Mg3Au4 (I4/mmm) by DFT-r2SCAN -> 400–700 nm absorption cross section per volume of a sphere in water in the small-particle limit 13 μm²/μm³, 700–1350 nm absorption cross section per volume of a sphere in water in the small-particle limit 2.0 μm²/μm³